DFT results

[r2SCAN+rVV10] C14H10N4 (space group P2_1/c): average Bader volume per C atom = 9.4 Å³, average Bader volume per H atom = 5.4 Å³, average Bader volume per N atom = 21.6 Å³
[r2SCAN] SnZrLi2Se4 (space group P2/m): average Bader volume per Li atom = 4.1 Å³, average Bader volume per Zr atom = 14.1 Å³, average Bader volume per Sn atom = 21.1 Å³, average Bader volume per Se atom = 34.0 Å³
[r2SCAN] La3Y5O12 (space group P1): average Bader volume per La atom = 19.5 Å³, average Bader volume per Y atom = 13.2 Å³, average Bader volume per O atom = 16.6 Å³
[r2SCAN+rVV10] SnCl4·3H2O (space group P21/c): average Bader volume per Sn atom = 11.7 Å³, average Bader volume per O atom = 17.3 Å³, average Bader volume per H atom = 1.9 Å³, average Bader volume per Cl atom = 31.1 Å³
[r2SCAN+rVV10] C10H8I3InO2 (space group P-1): average Bader volume per In atom = 20.2 Å³, average Bader volume per H atom = 6.7 Å³, average Bader volume per C atom = 10.2 Å³, average Bader volume per O atom = 13.5 Å³, average Bader volume per I atom = 54.8 Å³
[r2SCAN] Nb14TaZr (space group Cmmm): average Bader volume per Zr atom = 15.6 Å³, average Bader volume per Ta atom = 20.4 Å³, average Bader volume per Nb atom = 18.3 Å³
[r2SCAN] Al9Co3Y2 (space group Cmcm): average Bader volume per Y atom = 15.1 Å³, average Bader volume per Co atom = 27.2 Å³, average Bader volume per Al atom = 11.7 Å³
[r2SCAN] ZnCuMg (space group P-4m2): average Bader volume per Mg atom = 6.4 Å³, average Bader volume per Cu atom = 18.7 Å³, average Bader volume per Zn atom = 19.6 Å³
[r2SCAN+rVV10] C17H14O4 (space group P-1): average Bader volume per C atom = 9.6 Å³, average Bader volume per H atom = 5.9 Å³, average Bader volume per O atom = 14.8 Å³
[r2SCAN] ordered LaIn2.5Ga0.5 (space group Amm2): average Bader volume per La atom = 24.7 Å³, average Bader volume per In atom = 27.3 Å³, average Bader volume per Ga atom = 24.6 Å³
[r2SCAN] trirubidium hydrogen diselenate (space group C2/c): average Bader volume per Rb atom = 25.8 Å³, average Bader volume per H atom = 1.2 Å³, average Bader volume per Se atom = 8.6 Å³, average Bader volume per O atom = 18.0 Å³
[r2SCAN] Zn4Sc3Ge4 (space group C2/m): average Bader volume per Sc atom = 12.3 Å³, average Bader volume per Zn atom = 15.7 Å³, average Bader volume per Ge atom = 22.9 Å³